Simulation summary

formula; space group; theory; remark; computed excess of the least direct gap over the band gap by DD-RSH-CAM [eV]
O4ScSrY; No. 62; DD-RSH-CAM with spin-orbit coupling; -; 0.00
Tm2YSiO5N; Cmc21; DD-RSH-CAM; 4f levels left out; 0.02
F4Rb3Tl; No. 221; DD-RSH-CAM with spin-orbit coupling; -; 0.02
AgO3Te; No. 11; DD-RSH-CAM with spin-orbit coupling; -; 0.35
lithium gallium oxide (LiGaO2); No. 141; DD-RSH-CAM with spin-orbit coupling; -; 0.25
Na2SbScSe4; No. 166; DD-RSH-CAM with spin-orbit coupling; -; 0.35
dipotassium pentafluoroaluminate (K2AlF5); No. 123; DD-RSH-CAM; -; 0.03
GeSi3C4; I-42m; DD-RSH-CAM with spin-orbit coupling; -; 0.04
Na2CS3; C2/c; DD-RSH-CAM; -; 0.48
Bi2Mg8Te5; No. 119; DD-RSH-CAM with spin-orbit coupling; -; 0.00
Ca2Li3N4P; No. 164; DD-RSH-CAM; -; 0.48
ordered AlSb0.5As0.5; No. 115; DD-RSH-CAM with spin-orbit coupling; -; 0.00
C3H3O3N3; No. 15; DD-RSH-CAM; -; 0.00
dilithium acetylide (Li2C2); No. 71; DD-RSH-CAM; -; 0.06
ordered CdSe0.25S0.75; No. 139; DD-RSH-CAM with spin-orbit coupling; -; 0.79
Ba2F8LiNOTh2; No. 119; DD-RSH-CAM with spin-orbit coupling; -; 0.15
LiNbO3-type magnesium metastannate; -; DD-RSH-CAM with spin-orbit coupling; -; 0.10
CsIO6Sn; No. 149; DD-RSH-CAM with spin-orbit coupling; -; 0.16
BiCaF6K; No. 63; DD-RSH-CAM with spin-orbit coupling; -; 0.00
CaH10Rb2Si2Zn2; No. 2; DD-RSH-CAM with spin-orbit coupling; -; 0.09
V2O5; C2/m; DD-RSH-CAM; -; 0.17
Ge2Ir2RuTi2; No. 160; DD-RSH-CAM with spin-orbit coupling; -; 0.35
O8V2W; No. 164; DD-RSH-CAM with spin-orbit coupling; -; 0.05
NbXeF7; P-1; DD-RSH-CAM with spin-orbit coupling; -; 0.00